Calculated properties

1. TiOsP [P-62m]: r²SCAN total magnetic moment per atom 0.00 μ_B/atom
2. Ta3Ni5Si [P63/mcm], partner: Al(111): a learned potential, on a structure that it relaxed and DFT didn't MLIP work of adhesion W_ad with Al(111) (MLIP-relaxed structure, no DFT relaxation) 4.45 J/m^2